Calculated properties

According to DFT-PBEsol, osmium replacing tungsten at the pure edge (1/2)⟨111⟩ dislocation in tungsten (Im-3m, #229) (b = 1/2⟨111⟩, ξ ∥ ⟨112⟩, (110) glide plane, defect repeated periodically every 7.7 Å along the line) has a distance of its best site from the core's centre of 0.7 Å.